DFT results

| compound | symmetry | case | functional | cell volume per atom [Å3/atom] |
|---|---|---|---|---|
| hexagonal Ge1 Pt4 V1 | P-6m2, No. 187 | +1.2% biaxial strain in the (0001) plane | DFT-r2SCAN | 15.4 |